DFT results

## orthorhombic barium lead oxide (BaPb2O3) in Immm
r2SCAN+rVV10 results
formation energy: -1.67 eV/atom

## cubic nickel titanium germanide (Ni4TiGe3) in Im-3m
optB86b-vdW results
formation energy: -0.28 eV/atom

## MgHgZn2Te4 in I-42m
hybrid DFT (HSE06) results
formation energy: -0.63 eV/atom

## rhombohedral sodium lanthanum selenide (NaLaSe2) in R-3m
r2SCAN+D3(BJ) results
formation energy: -2.04 eV/atom

## hexagonal lithium silver selenide (LiAgSe) in P63/mmc
DFT (PBEsol) results
formation energy: -0.55 eV/atom

## ScNbO4 in C2/m
mBEEF results
remark: doubtful: it includes the strain energy of another functional's geometry
formation energy: -3.38 eV/atom

## rhombohedral CuGeAsSe in R3m
DFT (PBEsol) results
formation energy: -0.13 eV/atom

## orthorhombic TaV3Sn4 intermetallic in Amm2
DFT (r2SCAN) results
formation energy: 0.02 eV/atom

## TaTi2 in Cmmm
BLYP results
remark: doubtful: it includes the strain energy of another functional's geometry
formation energy: 0.10 eV/atom

## orthorhombic TiWPtCu intermetallic in Pmmm
r2SCAN+rVV10 results
formation energy: -0.22 eV/atom

## cubic titanium aluminum nitride (Ti7AlN2) in Fm-3m
DFT (PBEsol) results
formation energy: -0.94 eV/atom

## tetragonal CaTaNO2 in I4/mcm
DFT (PBEsol) results
formation energy: -2.46 eV/atom

## rhombohedral ordered Hg0.8Zn0.2S0.8Se0.2 in R3m
mBEEF results
formation energy: -0.28 eV/atom

## monoclinic ordered Al1.5Ga0.5SSe2 in Cm
r2SCAN+D4 results
remark: doubtful: it includes the strain energy of another functional's geometry
formation energy: -0.96 eV/atom

## triclinic Cd5HgS4Te2 in P1
DFT (r2SCAN) results
formation energy: -0.63 eV/atom

## PdPtAgAl in I4/mmm
r2SCAN+SOC results
formation energy: -0.66 eV/atom